First-principles data

Within r2SCAN+rVV10, atomic O adsorbed on fluorinated α-Al2O3(1-102), with 8.2 terminal F and 8.2 bridging F per nm² (coverage 0.82 per nm²) (remark: the gap nearly closes, so it's sensitive to the cell and method; the surface is metastable, as it has a lower form; a bond of the surface opens) is found to have a shortest O-Al bond length between adsorbate and surface of 1.75 angstrom.